With r2SCAN+rVV10, we obtain for alpha-GeSe a mh* (∥ a) of 0.70 m_0, an effective mass of holes in the c direction of 1.2 m_0 and a hole eff. mass (b direction) of 1.6 m_0. With r2SCAN+rVV10, we obtain for Cd2GeSiAs4 [I-4] a hole effective mass in the ab plane of 0.43 m_0 and an effective mass of holes in the c direction of 0.16 m_0. Calculations on Ga1 Nb4 Te8 [R3m, No. 160] with r2SCAN+rVV10 yield a hole effective mass in the ab plane of 4.8 m_0 and an effective mass of holes in the c direction of 1.9 m_0. With r2SCAN+rVV10, we obtain for PdRuCl6 [C2/m] a mh* normal to the bc plane of 0.48 m_0 and an effective mass of holes in the c direction of 3.9 m_0.